DFT results

When C6 Si5 Sn1 (P3m1) is calculated with GGA-PBE, the average electron effective mass is 0.45 m_0.